Computed values

| crystal | symmetry | theory | calculated band gap [eV] |
|---|---|---|---|
| Y6Ge3AsS2 | C2/m | r2SCAN | 0.00 |
| Na6Zn(SO4)4·2H2O | P-1 | HSE06 | 7.05 |
| CaLuF5 | C2/c | HSE06 | 9.39 |
| NaPdPu2S4 | Cmcm | HSE06 | 0.00 |
| FrLiPbO3 | P21/m | HSE06 | 2.55 |
| RbLaCu2P2 | P-3m1 | HSE06 | 0.00 |
| KAuPaTe3 | Cmcm | r²SCAN+rVV10 | 0.76 |
| BaYCuSe3 | Cmcm | r²SCAN+rVV10 | 1.19 |